Simulation summary

## Ni5PdFe2 in Pbam, no. 55, +1% biaxial strain in the (001) plane, other dimensions held
N12 results
mean density of states in a window of roughly ±0.4 eV centred on EF: 0.996 states/eV per atom
spin polarization around the Fermi energy: -68.12 %
maximum site-projected spin moment: 2.837 Bohr magnetons

## L12 Ni3Pt in Pm-3m, no. 221, spins alternating (111) planes
HSEsol results
mean density of states in a window of roughly ±0.4 eV centred on EF: 0.452 states/eV per atom
maximum site-projected spin moment: 1.023 Bohr magnetons

## Ni2WTiSi2 in P21/m, no. 11
r2SCAN meta-GGA results
mean density of states in a window of roughly ±0.4 eV centred on EF: 0.587 states/eV per atom

## In2PAs in P-3m1
r2SCAN meta-GGA results
mean density of states in a window of roughly ±0.4 eV centred on EF: 0.330 states/eV per atom

## Cd15Pt in P-6m2, no. 187
HSE06 hybrid DFT results
mean density of states in a window of roughly ±0.4 eV centred on EF: 0.215 states/eV per atom

## SnCu3CdMg in P63mc, no. 186
WC results
mean density of states in a window of roughly ±0.4 eV centred on EF: 0.222 states/eV per atom

## Pt2Re in I41/amd, no. 141
r2SCAN meta-GGA results
mean density of states in a window of roughly ±0.4 eV centred on EF: 0.915 states/eV per atom

## EuIn2 in Imma, on the lattice of EuCd2
N12 results
mean density of states in a window of roughly ±0.4 eV centred on EF: 1.302 states/eV per atom
spin polarization around the Fermi energy: 58.58 %
maximum site-projected spin moment: 6.660 Bohr magnetons

## W3NbSSe7 in P3m1, no. 156, at 1.5 GPa
rev-vdW-DF2 results
mean density of states in a window of roughly ±0.4 eV centred on EF: 0.244 states/eV per atom

## RuMo15 in Pm-3m, no. 221, on the lattice of Ta15Ru
SG4 results
mean density of states in a window of roughly ±0.4 eV centred on EF: 0.905 states/eV per atom

## Al2In5N3Sb4 in R3m, no. 160
r2SCAN meta-GGA results
remark: doubtful
mean density of states in a window of roughly ±0.4 eV centred on EF: 0.124 states/eV per atom

## ordered Sn0.5Ge0.5Pb2 in P3m1, no. 156
r²SCAN+SOC results
mean density of states in a window of roughly ±0.4 eV centred on EF: 0.224 states/eV per atom

## TaSi5CGe5 in P3m1
GFN1-xTB (tight binding) results
mean density of states in a window of roughly ±0.4 eV centred on EF: 0.731 states/eV per atom

## Hf2Zr2S5Te3 in Pm
MS-PBEl results
mean density of states in a window of roughly ±0.4 eV centred on EF: 0.150 states/eV per atom

## PtSSe in P3m1, +1.5% biaxial strain in the (0001) plane
rev-vdW-DF2 results
mean density of states in a window of roughly ±0.4 eV centred on EF: 0.249 states/eV per atom
E_strain: 4.821 meV atom⁻¹
average in-plane stress (tensile positive): 2.676 GPa

## Au2SnBi in P-6m2, P-6m2 order with 50% unlike pairs
BEEF-vdW results
mean density of states in a window of roughly ±0.4 eV centred on EF: 0.444 states/eV per atom
E − E(P3m1 ordering): 0.956 meV atom⁻¹